Simulation summary

YCd2 intermetallic [No. 191] | r2SCAN | Y magnetic moment: 0.12 Bohr magnetons
PuOF2 [C2/c] | r2SCAN+U | Pu magnetic moment: 3.57 Bohr magnetons | O magnetic moment: -0.06 Bohr magnetons